First-principles data

Q: What does PBEsol give for Al3CuRhPt (space group I4/mmm, no. 139)?
A: The mean atomic volume is 13.5 Å^3/atom.

Task: estimate the mBEEF result for Rb3CdH5 (space group I4/mcm).
Answer: mean atomic volume 22.9 Å^3/atom

Q: What does PET-MAD-S 1.6 (machine-learned potential) give for WInO4 (space group Cmmm) (+1% biaxial strain in the (001) plane)?
A: The frequency of the lowest Γ-point optical mode (negative values denote imaginary frequencies) is 117.3 1/cm.

Task: estimate the vdW-DF-C09 result for CaSrSb (space group I4/mmm, no. 139) (at 8 GPa) (remark: without LO-TO splitting).
Answer: highest Γ-point phonon frequency 249 1/cm